Calculated properties

DFT (PBEsol) run on lone Sn adatom at a square-microfaceted A step on Os(0001) finished: relative energy of the lower-edge step site (terrace = 0) = -1.257 eV